| Crystal | Method | Height of Zr above the clean surface's top atoms [Å] | Displacement of Zr from the lattice site [Å] | Distance from Zr to the nearest Rh [Å] | Bader charge of Zr [e] | Largest displacement of a host atom [Å] |
|---|---|---|---|---|---|---|
| Zr in place of one Rh atom 1.2 Å below the Rh(110) surface | rev-vdW-DF2 | -1.00 | 0.20 | 2.65 | 1.57 | 0.13 |